DFT results

crystal	space group	system	method	remark	density of states N(E) averaged over approximately E_F ± 0.4 eV [states/eV per atom]
Li2AuGe	#216	substitutional Pd impurity at the Au site, 1 out of 8	r2SCAN meta-GGA	doubtful: the k-mesh, or the interpolation on it, may be too coarse	0.251
Pd2PtCo3O6	#12	-	r2SCAN meta-GGA	-	0.166
AgCu4Al5	Cm	neutral Cu vacancy (next to 2 Ag, 7 Al and 3 Cu), 30-atom cell	r2SCAN meta-GGA	-	0.199
Si2GeC	#6	-	r2SCAN meta-GGA	-	0.064
La2B3C	#38	-	r²SCAN+SOC	-	0.426
AlBAsSb	R3m	neutral As vacancy, 28-atom cell	rSCAN	-	0.151
ScTaPd6	#123	substitutional Zr impurity at the Sc site, 1 out of 4	GGA-PBEsol	doubtful	0.327
α-Ti3C2Si	-	neutral C antisite on the Si site, 48-atom simulation cell	r2SCAN meta-GGA	-	0.300
WMo2	#164	substitutional Cr impurity at the W site, 25% Cr-doped	WC	-	0.687
Si5C	#44	-	GGA-PBEsol	-	0.086
AuCuSn2	#156	substitutional Zn impurity at the Cu site (site 3 of 3), 1 out of 9	r2SCAN meta-GGA	doubtful	0.296
CuAl2	#139	substitutional Pt impurity at the Cu site, 1 out of 9	rev-vdW-DF2	-	0.339